Simulation summary

When K2Sc12Ge3S12 (C2/m) is calculated with DFT (r2SCAN), the theoretical band gap is 0.00 eV. When MgPt2Ga (I4/mmm, #139) is calculated with DFT (r2SCAN), the theoretical band gap is 0.00 eV.